DFT results

compound, symmetry, theory, bare intraband plasma frequency ħω_p [eV], minimum unscreened plasma energy over polarizations [eV], energy of the lowest-lying plasmon [eV], total solar absorptance of an opaque surface [%], visible light transmittance of a 10 nm film [%], bandwidth of hyperbolic dispersion [eV]
Al₃BaGe, I4mm, r2SCAN, 4.30, 3.17, 12.43, 41, 17, 0.00